orthorhombic Er7Ru2Po2 (space group Imm2, no. 44), element: F by r²SCAN → absolute value of the volume change per inserted fluorine atom 3.3 Å3
tetragonal Ba2Bi (space group I4/mmm, no. 139) by r²SCAN → absolute value of the volume change per inserted fluorine atom 11.9 Å3